First-principles data

- Ag2GeSbS4 [Pmn2_1]: LDA density of states N(E) averaged over approximately EF ± 0.4 eV 0.151 states/eV per atom
- Sb3Te2Se2 [C2/m], (010) surface, 10.7 Å film: HISS (remark: doubtful: it includes the strain energy of another functional's geometry) surface energy γ 0.23 J m-2
- (1 0 0)-oriented Ti5In2Sb surface [I4/mmm], 8.3 Å film: PBEsol surface energy γ 1.53 J m-2
- Sr3CaO4 [Pm-3m], neutral Ca-on-Sr antisite, 32-atom cell, from the pure elements: r2SCAN+rVV10 defect formation energy -0.38 eV
- LaZnAl [Imm2]: r2SCAN density of states N(E) averaged over approximately EF ± 0.2 eV 0.446 states/eV per atom
- ZrCo2Al [Fm-3m]: r2SCAN density of states N(E) averaged over approximately EF ± 0.4 eV 0.426 states/eV per atom, near-EF spin polarization 59.37 %, largest local magnetic moment (spin contribution) 0.798 μB
- CdI2-type hafnium ditelluride, freestanding sheet, 1 layer: rev-vdW-DF2 formation energy per atom -0.73 eV atom⁻¹
- BaZrSiO5 [C2/c], neutral O vacancy (site 2 of 3), 32-atom cell, from the pure elements: r2SCAN defect formation energy 6.46 eV
- DyAl3, (111)-cut slab, about 7 Å thick: PBEsol (remark: doubtful) total magnetic moment per atom 1.26 μ_B/atom
- In3Al3P5As [P1], Cd substituting for In (site 2 of 3), 1 in 6: AM05 (remark: doubtful: it includes the strain energy of another functional's geometry) substitution energy E_sub 1.06 eV
- Pb8S5Se3 [P2/m]: HSE06 computed maximum gap around the Fermi energy 0.843 eV, computed energy of the lowest unoccupied state relative to the highest occupied state 0.843 eV
- Cs2VF2Br4 [I4/mmm]: r2SCAN largest local magnetic moment (spin contribution) 0.982 μB